TiSi2 in Cmcm, I migration by the interstitial mechanism, at rest I takes a site of Si and pushes that atom out, at the highest saddle for diffusion in three dimensions, I next to 2 Ti and 5 Si, host Si displaced off the lattice sites
functional: r²SCAN
nearest I–Ti separation: 2.40 angstrom
nearest I–Si separation: 2.44 angstrom
distance from I to the nearest ideal Si lattice site (vacant): 1.56 angstrom
iodine hopping distance: 2.45 angstrom